First-principles data

At the DD-RSH-CAM level, the point defect Na_Mo in 3R-molybdenum disulphide (R3m, no. 160) shows a distance between Na and its nearest neighbor S in the 0 charge state of 2.57 angstrom, a magnitude of the Na displacement from its lattice site for defect charge 0 of 0.06 angstrom, a distance between Na and its nearest neighbor S in the -1 charge state of 2.57 angstrom, a magnitude of the Na displacement from its lattice site for defect charge -1 of 0.03 angstrom, a distance between Na and its nearest neighbor S in the -2 charge state of 2.56 angstrom and a magnitude of the Na displacement from its lattice site for defect charge -2 of 0.04 angstrom.